Simulation summary

According to BEEF-vdW, cubic ordered Ca₃Si₀.₅Ge₀.₅O (Fm3̄m) (remark: doubtful: the cell and its end members may not have kept one structure) has a formation energy referenced to the Pm3̄m phases of Ca₃GeO and Ca₃SiO of 0.275 meV/atom.